Computed values

Crystal, System, Theory, Remark, Result
H/Si(110) (H-capped everywhere but the reacting site), "band of the Si-H stretch of SiH bonded to two Cl and Si (one mode per cell) at the reacting site after the step SiHCl3(g) → SiHCl2* + Cl* (at two bonded surface atoms (bare Si and bare Si)), computational cell 1.3 nm² in area", r2SCAN+rVV10, the product may have lower forms, vibrational frequency in the harmonic approximation 2257 cm⁻¹; band position with Morse anharmonic correction 2178 cm⁻¹; harmonic wavenumber ν̃ of the deuterated analogue (D instead of H) 1624 cm⁻¹
α-cristobalite SiO2(101) with a single-silanol density of 4.9 nm⁻², "band of the Si-O stretch of OH bonded to Si (mixed with the bend of OH bonded to Si; motion of the slab's own bonds; 4 modes per cell) at the reacting site before the step O-H* + InMe3 → O-InMe2* + CH4, computational cell 1.6 nm² in area", rev-vdW-DF2, such values missed their lab check in r2SCAN+rVV10, intensity-weighted average harmonic wavenumber 893 cm⁻¹